## [InF4(H2O)2]- (solvent: water), octahedral, singlet
B3LYP-D4/C-PCM with no outer waters results
shortest bond length from In to F: 2.068 Å
longest bond length from In to F: 2.074 Å
bond length from In to water: 2.324 Å